Simulation summary

Task: estimate the RPBE//rev-vdW-DF2 result for F-precovered Rh(111) (11.9 F per nm²) with adsorbed HI (1.01 nm² cell) (remark: the same calculation in rev-vdW-DF2 missed its lab check on clean surfaces; an adsorbed state may be short-lived).
Answer: E_ads (negative if bound) 0.63 eV and change in E_ads with respect to the pristine surface (positive = less strongly bound) 0.78 eV